| crystal | symmetry | theory | remark | result | expt. |
|---|---|---|---|---|---|
| MgZn3Te4 | I-42m | r2SCAN+rVV10 | - | upper limit of the phonon spectrum 277 cm-1; frequency of the uppermost LO branch as q → 0 277 cm-1; average phonon frequency 136 cm-1; Debye temperature from the first moment of the phonon density of states 262 K; widest phononic band gap 59 cm-1; phonon zero-point energy E_ZP 25.4 meV/atom | - |
| cubic NiInCr4Se8 | F-43m | r2SCAN meta-GGA | may be too low, without LO-TO splitting | upper limit of the phonon spectrum 291 cm-1 | - |
| monoclinic La13Gd3O24 | C2 | r2SCAN meta-GGA | - | upper limit of the phonon spectrum 544 cm-1; frequency of the uppermost LO branch as q → 0 538 cm-1; average phonon frequency 259 cm-1; Debye temperature from the first moment of the phonon density of states 497 K; widest phononic band gap 65 cm-1; phonon zero-point energy E_ZP 48.1 meV/atom | - |
| triclinic manganese hydrazinium sulfate | P-1 | r2SCAN+U+rVV10 | - | upper limit of the phonon spectrum 3460 cm-1; frequency of the uppermost LO branch as q → 0 3460 cm-1; average phonon frequency 1050 cm-1; Debye temperature from the first moment of the phonon density of states 2015 K; widest phononic band gap 1379 cm-1; phonon zero-point energy E_ZP 195.3 meV/atom | - |
| tetragonal CaMgSn | P4/nmm | r2SCAN meta-GGA | may be too low, without LO-TO splitting | upper limit of the phonon spectrum 268 cm-1 | - |
| KSn4(PO4)3 | R3c | r2SCAN meta-GGA | - | upper limit of the phonon spectrum 1115 cm-1; frequency of the uppermost LO branch as q → 0 1115 cm-1; average phonon frequency 421 cm-1; Debye temperature from the first moment of the phonon density of states 808 K; widest phononic band gap 349 cm-1; phonon zero-point energy E_ZP 78.3 meV/atom | - |
| monoclinic Sr2SnO2Se2 | C2/m | r2SCAN meta-GGA | - | upper limit of the phonon spectrum 641 cm-1; frequency of the uppermost LO branch as q → 0 641 cm-1; average phonon frequency 206 cm-1; Debye temperature from the first moment of the phonon density of states 395 K; widest phononic band gap 111 cm-1; phonon zero-point energy E_ZP 38.3 meV/atom | - |
| AlTe | C2/m | r2SCAN+rVV10 | - | upper limit of the phonon spectrum 441 cm-1; average phonon frequency 184 cm-1; Debye temperature from the first moment of the phonon density of states 353 K; widest phononic band gap 80 cm-1; phonon zero-point energy E_ZP 34.2 meV/atom; specific heat at constant volume at 298 K 0.296 J/g·K | - |
| tetragonal Ba2CrWO6 | I4/mmm | r2SCAN+U | - | upper limit of the phonon spectrum 804 cm-1; average phonon frequency 303 cm-1; Debye temperature from the first moment of the phonon density of states 581 K; widest phononic band gap 73 cm-1; phonon zero-point energy E_ZP 56.3 meV/atom; specific heat at constant volume at 298 K 0.334 J/g·K | - |
| ScSnNbO6 | P42nm | r2SCAN meta-GGA | - | upper limit of the phonon spectrum 806 cm-1; average phonon frequency 373 cm-1; Debye temperature from the first moment of the phonon density of states 715 K; widest phononic band gap 18 cm-1; phonon zero-point energy E_ZP 69.3 meV/atom; specific heat at constant volume at 298 K 0.479 J/g·K | - |
| orthorhombic Sr3BiO3Cl3 | Pnma | r2SCAN meta-GGA | - | upper limit of the phonon spectrum 622 cm-1; frequency of the uppermost LO branch as q → 0 622 cm-1; average phonon frequency 206 cm-1; Debye temperature from the first moment of the phonon density of states 395 K; widest phononic band gap 85 cm-1; phonon zero-point energy E_ZP 38.3 meV/atom | - |
| α-PbO2-type SnO2 | Pbcn | r2SCAN meta-GGA | - | upper limit of the phonon spectrum 746 cm-1; average phonon frequency 387 cm-1; Debye temperature from the first moment of the phonon density of states 742 K; widest phononic band gap 12 cm-1; phonon zero-point energy E_ZP 71.9 meV/atom; specific heat at constant volume at 298 K 0.366 J/g·K | SnO2 (P42/mnm): Debye temperature = 570 K |
| orthorhombic strontium zinc oxysulfide | Cmc21 | r2SCAN meta-GGA | - | upper limit of the phonon spectrum 604 cm-1; frequency of the uppermost LO branch as q → 0 604 cm-1; average phonon frequency 230 cm-1; Debye temperature from the first moment of the phonon density of states 441 K; widest phononic band gap 82 cm-1; phonon zero-point energy E_ZP 42.7 meV/atom | - |
| rhombohedral Ni5O8 | R-3m | r2SCAN+U | - | upper limit of the phonon spectrum 678 cm-1; frequency of the uppermost LO branch as q → 0 671 cm-1; average phonon frequency 435 cm-1; Debye temperature from the first moment of the phonon density of states 834 K; widest phononic band gap 0 cm-1; phonon zero-point energy E_ZP 80.8 meV/atom | - |
| monoclinic K3NpO4 | P2/c | r2SCAN meta-GGA | - | upper limit of the phonon spectrum 626 cm-1; average phonon frequency 240 cm-1; Debye temperature from the first moment of the phonon density of states 460 K; widest phononic band gap 0 cm-1; phonon zero-point energy E_ZP 44.6 meV/atom; specific heat at constant volume at 298 K 0.416 J/g·K | - |
| eveite (Mn2(AsO4)(OH)) | - | r2SCAN+U | - | upper limit of the phonon spectrum 3753 cm-1; average phonon frequency 504 cm-1; Debye temperature from the first moment of the phonon density of states 967 K; widest phononic band gap 2860 cm-1; phonon zero-point energy E_ZP 93.8 meV/atom; specific heat at constant volume at 298 K 0.604 J/g·K | - |
| orthorhombic lithium dihydrogen arsenate | Pna21 | r2SCAN meta-GGA | - | upper limit of the phonon spectrum 2884 cm-1; frequency of the uppermost LO branch as q → 0 2884 cm-1; average phonon frequency 710 cm-1; Debye temperature from the first moment of the phonon density of states 1361 K; widest phononic band gap 1251 cm-1; phonon zero-point energy E_ZP 132.0 meV/atom | - |
| K2Cu2GeS4 | P2/c | r2SCAN meta-GGA | - | upper limit of the phonon spectrum 397 cm-1; frequency of the uppermost LO branch as q → 0 397 cm-1; average phonon frequency 170 cm-1; Debye temperature from the first moment of the phonon density of states 326 K; widest phononic band gap 53 cm-1; phonon zero-point energy E_ZP 31.6 meV/atom | - |
| Ba3(VO)2(PO4)4 | P-1 | r2SCAN meta-GGA | - | upper limit of the phonon spectrum 1185 cm-1; frequency of the uppermost LO branch as q → 0 1185 cm-1; average phonon frequency 457 cm-1; Debye temperature from the first moment of the phonon density of states 877 K; widest phononic band gap 194 cm-1; phonon zero-point energy E_ZP 85.0 meV/atom | - |
| hexagonal Zr5Sn3Si | P63/mcm | r2SCAN meta-GGA | - | upper limit of the phonon spectrum 368 cm-1; average phonon frequency 167 cm-1; Debye temperature from the first moment of the phonon density of states 320 K; widest phononic band gap 64 cm-1; phonon zero-point energy E_ZP 31.0 meV/atom; specific heat at constant volume at 298 K 0.251 J/g·K | - |
| orthorhombic V3GaC | Cmcm | r2SCAN meta-GGA | - | upper limit of the phonon spectrum 699 cm-1; average phonon frequency 317 cm-1; Debye temperature from the first moment of the phonon density of states 607 K; widest phononic band gap 278 cm-1; phonon zero-point energy E_ZP 58.9 meV/atom; specific heat at constant volume at 298 K 0.429 J/g·K | - |
| orthorhombic CuCrGeS4 | Imma | r2SCAN meta-GGA | may be too low, without LO-TO splitting | upper limit of the phonon spectrum 399 cm-1 | - |
| akimotoite (MgSiO3) | R-3 | r2SCAN meta-GGA | - | upper limit of the phonon spectrum 949 cm-1; frequency of the uppermost LO branch as q → 0 949 cm-1; average phonon frequency 504 cm-1; Debye temperature from the first moment of the phonon density of states 968 K; widest phononic band gap 0 cm-1; phonon zero-point energy E_ZP 93.8 meV/atom | Debye temperature = 943 K (ilmenite, from elastic constants, from room-temperature mean sound velocity) |
| hexagonal cesium nickel chloride | P63/mmc | r2SCAN+U+rVV10 | - | upper limit of the phonon spectrum 284 cm-1; average phonon frequency 149 cm-1; Debye temperature from the first moment of the phonon density of states 286 K; widest phononic band gap 0 cm-1; phonon zero-point energy E_ZP 27.7 meV/atom; specific heat at constant volume at 298 K 0.397 J/g·K | - |